Simulation summary

When Ta₄Co₅ (I4/mmm, tetragonal) is calculated with r2SCAN, the energy of formation is -0.06 eV per atom. We ran r²SCAN+rVV10 on TlAgTe (Pnma, orthorhombic) and found that its density is 8.76 g/cm³, its energy above competing phases is -12 meV/atom and its cohesive energy is 2.90 eV/atom. We ran r²SCAN+U, with HSE06's ε∞ on wolframite-type MnMoO₄ and found that its highest vibration at Γ, with the longitudinal shift is 874 cm⁻¹. When Li₃Ni₄SbO₈ (C2/m, monoclinic) is calculated with r²SCAN+rVV10, the density is 5.73 g/cm³, the energy above competing phases is 37 meV/atom and the cohesive energy is 4.74 eV/atom. We ran r2SCAN on the (211) surface of Hf4Co7Ge6 (Im-3m) (remark: on (211), with the saddle 0.75 eV below the gas) and found that its barrier to splitting gaseous NH3 in r2SCAN is 0.00 eV. We ran r2SCAN on Sr₃Au₃Al₂ (Cmcm, orthorhombic) and found that its net moment is 0.00 μB per atom. We ran a hydrogen-like model (on r²SCAN's band mass) on interstitial Ag in Sn3GeO8 (Immm) (remark: a hydrogen-like estimate) and found that its defect's donor level, below the conduction-band bottom is 0.02 eV. When the (0001) facet of BaCu₂SnS₄ (P3₁21, trigonal) is calculated with r²SCAN+rVV10, the ionization potential is 3.47 eV. When the (001) facet of HfTeSe (P2₁/m, monoclinic) is calculated with r²SCAN+rVV10, the ionization potential is 5.05 eV. We ran the study of adsorption in the RPA (on RPBE's orbitals and structures) on the (100) facet of TiMo₂B₂ (P4/mbm, tetragonal) (sites: 2) and found that its energy of CO on one atom less that at its best other site, in the RPA is 0.23 eV. We ran r2SCAN on the (100) facet of Fe₄Ga (I4/m, tetragonal) and found that its work function is 4.18 eV. We ran r²SCAN+rVV10 on BaCa2(CO3)2F2 (Cmcm) and found that its energy of formation is -2.91 eV per atom. We ran r²SCAN+rVV10 on Mg₂Ni₃Si Laves phase and found that its density is 5.45 g/cm³, its energy above competing phases is -33 meV/atom, its cohesive energy is 4.30 eV/atom and its states at Fermi level is 0.37 per eV per atom. When ScF₃ (P6/mmm, hexagonal) is calculated with r2SCAN, the density is 2.37 g/cm³, the energy above competing phases is 9 meV/atom and the cohesive energy is 5.91 eV/atom. In experiments on ScF3 (Pm-3m), the density is 2.5 g/cm³ and the cohesive energy is 5.86 eV per atom (heats of formation). We ran r²SCAN+rVV10 on CoIn24Si11S36 (P1) and found that its energy of formation is -0.56 eV per atom. We ran r²SCAN+rVV10 on K₃BiSe₃ (P2₁3, cubic) and found that its energy of formation is -1.13 eV per atom.